According to r²SCAN, Cu2 Ni5 Rh1 (Immm) has a Fermi-level density of states of 0.96 per eV per atom.
According to r²SCAN, Ca2 Ga2 Rh5 Sn1 (P4/mbm) has a Fermi-level density of states of 0.31 per eV per atom.